We ran r²SCAN molecular dynamics on the P recoil in gallium monophosphide (#216) (20.6 eV transferred to an atom coordinated to 4 Ga, single event, 144 atoms per cell, 0 K, initial momentum along [-0.08 -1 -0.75], 33° off the direction to a bonded atom, P lying 3.8 Å downrange at a lateral offset of 0.6 Å) and found that its residual Ga vacancy count is 0.00, its residual P vacancy count is 1, its number of surviving interstitials, off-site atoms and antisites is 2, its number of atoms relocated to another lattice site of their own species is 0.00 and its final PKA displacement is 5.5 Å.